Simulation summary

CdHgSe2 [No. 160] by DFT (PBEsol) → volume 29 Å³ per atom
Ni2PBr [No. 115] by DFT (PBE) → volume 18 Å³ per atom